[DFT (PBEsol)] anatase-type ZrO2 in I41/amd, (001) surface, 8.0 Å film: ionization energy = 6.00 eV
[DFT (PBEsol)] FeCo3 in Pm-3m, (111) surface, 4.0 Å film: surface energy = 2.53 J/m^2
[DFT (PBEsol)] trigonal ordered Cd0.5Zn0.5O in P3m1, point defect N(O) (next to 3 Cd and 1 Zn), under -2.4% of biaxial strain in the (0001) plane (on the ordered crystal's own axes), 5.56% N: lattice parameter a = 3.292 angstrom, c-axis length = 5.772 angstrom, average distance from the dopant site to its 4 nearest neighbors = 2.082 angstrom, relative variation of the volume per atom = 0.233 %
[DFT (PBE)] WMoSi4 in Cmmm: average volume per atom = 13.6 A^3/atom
[DFT (PBE)] (110) L21 LuCu2In surface, 7.0 Å film: density of states within about 0.2 eV of the Fermi energy = 0.612 states/eV per atom
[DFT (LDA)] (100) orthorhombic WNb surface in Cmmm, 8.0 Å film: surface energy = 3.64 J/m^2
[BLYP] monoclinic ordered InAs0.4Sb0.6 in Cm, point defect V(In) (q = 0) (site 4 of 5), 30-atom cell, from the pure elements (remark: doubtful: it includes the strain energy of another functional's geometry): E_f = 1.56 eV
[DFT (PBE)] monoclinic Sr4AlTaO8 in C2/m: lattice parameter a = 13.26 angstrom, lattice parameter b = 3.949 angstrom, c-axis length = 7.834 angstrom, β (conventional cell) = 107.2 deg
[DFT (PBEsol)] tetragonal H4Pb2CuO4BrCl in P4mm: formation energy per atom = -1.03 eV atom⁻¹
[DFT (PBEsol)] In4Al3GaP4As4 in P1: directionally averaged hole effective mass (harmonic mean) = 0.159 m₀, alloy formation enthalpy from the I212121 parent compounds InGaPAs and InAlPAs = 0.567 meV atom⁻¹
[DFT (PBE)] rutile-type silica, point defect N(O), 6.25% N (remark: doubtful): maximum local spin moment = 0.287 μB
[DFT (PBE)] (11-20) rhombohedral WMoC surface in R3m, 6.0 Å film: density of states within about 0.2 eV of the Fermi energy = 0.837 states/eV per atom
[DFT (r2SCAN)] trigonal niobium monosulfide (NbS) in P-3m1, point defect C(i) (q = 0), 36-atom cell: max. displacement of host atoms = 0.750 angstrom
[PBE0@PBE] MgZn2S3, (010)-oriented slab, about 12 Å thick ({110} on the underlying cubic axes), with Te for the outermost S: ionization energy = 5.40 eV
[LAK] (110) tetragonal Pb3S2Se surface in I4/mmm, 6.0 Å film (remark: doubtful: it includes the strain energy of another functional's geometry): surface energy = 0.13 J/m^2
[PBE+D3(BJ)] monoclinic ordered Hf0.25Ti0.5Zr0.25S2 in P2/m: average distance from Hf to its 6 nearest neighbors = 2.520 angstrom, average distance from Ti to its 6 nearest neighbors = 2.440 angstrom